Formula	Symmetry	Theory	Result
Bi₆NiRh	C2/m	r2SCAN+rVV10	3d orbital population per Ni atom (occupied states) 8.9; centre of gravity of the occupied Ni 3d states with respect to the Fermi energy -2.24 eV; 4d orbital population per Rh atom (occupied states) 8.4; centre of gravity of the occupied Rh 4d states with respect to the Fermi energy -2.71 eV; 6s orbital population per Bi atom (occupied states) 1.8; centre of gravity of the occupied Bi 6s states with respect to the Fermi energy -11.09 eV
K2YGaBr6	R3	r2SCAN+rVV10	3p orbital population per K atom (occupied states) 6.0; centroid of the occupied K 3p PDOS (E_VBM = 0) -12.84 eV; 4d orbital population per Y atom (occupied states) 1.7; 4s orbital population per Ga atom (occupied states) 1.9; centroid of the occupied Ga 4s PDOS (E_VBM = 0) -2.82 eV; 4p orbital population per Ga atom (occupied states) 0.9
CuInSe₄Sn	I4̄	r2SCAN+rVV10	3d orbital population per Cu atom (occupied states) 9.8; centroid of the occupied Cu 3d PDOS (E_VBM = 0) -1.58 eV; 5s orbital population per In atom (occupied states) 1.0; centroid of the occupied In 5s PDOS (E_VBM = 0) -6.46 eV; 5p orbital population per In atom (occupied states) 1.6; 5s orbital population per Sn atom (occupied states) 1.3
InNbNi₂	Fm3̄m	r²SCAN	3d orbital population per Ni atom (occupied states) 8.9; centre of gravity of the occupied Ni 3d states with respect to the Fermi energy -2.05 eV; 4d orbital population per Nb atom (occupied states) 4.4; centre of gravity of the occupied Nb 4d states with respect to the Fermi energy -2.83 eV; 5s orbital population per In atom (occupied states) 1.1; centre of gravity of the occupied In 5s states with respect to the Fermi energy -7.15 eV
MgPd5Sb	P4/mmm	r²SCAN	4d orbital population per Pd atom (occupied states) 9.4; centre of gravity of the occupied Pd 4d states with respect to the Fermi energy -2.63 eV; 5s orbital population per Sb atom (occupied states) 1.5; centre of gravity of the occupied Sb 5s states with respect to the Fermi energy -10.13 eV; 5p orbital population per Sb atom (occupied states) 3.2; centre of gravity of the occupied Sb 5p states with respect to the Fermi energy -4.04 eV
LiBi2IrO6	P21/c	r²SCAN	6s orbital population per Bi atom (occupied states) 1.8; centroid of the occupied Bi 6s PDOS (E_VBM = 0) -9.01 eV; 6p orbital population per Bi atom (occupied states) 1.3; centroid of the occupied Bi 6p PDOS (E_VBM = 0) -4.38 eV; 5d orbital population per Ir atom (occupied states) 6.4; centroid of the occupied Ir 5d PDOS (E_VBM = 0) -4.13 eV
Fe₂GeP	P2₁/c	r²SCAN	3d orbital population per Fe atom (occupied states) 7.0; centre of gravity of the occupied Fe 3d states with respect to the Fermi energy -2.34 eV; 4s orbital population per Ge atom (occupied states) 1.5; centre of gravity of the occupied Ge 4s states with respect to the Fermi energy -8.97 eV; 4p orbital population per Ge atom (occupied states) 2.9; centre of gravity of the occupied Ge 4p states with respect to the Fermi energy -3.82 eV
Ti2NiRh2CuAl2	P-4m2	r²SCAN	3d orbital population per Ti atom (occupied states) 2.8; centre of gravity of the occupied Ti 3d states with respect to the Fermi energy -2.50 eV; 3d orbital population per Ni atom (occupied states) 8.8; centre of gravity of the occupied Ni 3d states with respect to the Fermi energy -2.63 eV; 4d orbital population per Rh atom (occupied states) 8.4; centre of gravity of the occupied Rh 4d states with respect to the Fermi energy -3.36 eV
C₁₀H₁₈Cl₄CuN₄	P1̄	r2SCAN+rVV10	2p orbital population per N atom (occupied states) 3.6; centroid of the occupied N 2p PDOS (E_VBM = 0) -6.56 eV; 1s orbital population per H atom (occupied states) 0.7; centroid of the occupied H 1s PDOS (E_VBM = 0) -5.96 eV; 3d orbital population per Cu atom (occupied states) 9.3; centroid of the occupied Cu 3d PDOS (E_VBM = 0) -1.77 eV
YMgAl	P-62m	r²SCAN	4d orbital population per Y atom (occupied states) 2.2; centre of gravity of the occupied Y 4d states with respect to the Fermi energy -1.69 eV; 3p orbital population per Al atom (occupied states) 3.0; centre of gravity of the occupied Al 3p states with respect to the Fermi energy -1.83 eV
CdCo₄O₈	C2/m	r2SCAN+U	4d orbital population per Cd atom (occupied states) 9.9; centroid of the occupied Cd 4d PDOS (E_VBM = 0) -6.93 eV; 3d orbital population per Co atom (occupied states) 7.0; centroid of the occupied Co 3d PDOS (E_VBM = 0) -2.83 eV; 2p orbital population per O atom (occupied states) 4.9; centroid of the occupied O 2p PDOS (E_VBM = 0) -3.26 eV
Co₂PtTi₂	P4/mbm	r²SCAN	3d orbital population per Ti atom (occupied states) 2.9; centre of gravity of the occupied Ti 3d states with respect to the Fermi energy -2.19 eV; 3d orbital population per Co atom (occupied states) 7.9; centre of gravity of the occupied Co 3d states with respect to the Fermi energy -2.13 eV; 5d orbital population per Pt atom (occupied states) 8.9; centre of gravity of the occupied Pt 5d states with respect to the Fermi energy -3.77 eV